DFT results

Q: What does r2SCAN give for Rb2NaInICl3 (Pm)?
A: The average electron effective mass is 0.77 m_e.